MACE-MPA-0+D3(BJ) (machine-learned potential) predicts that BaSrHfS4 (P2_1/m, No. 11) has a formation energy per atom of -2.0 eV/atom.
PBEsol predicts that MnFe2Al3 (P4/mmm) has a formation energy per atom of -0.3 eV/atom.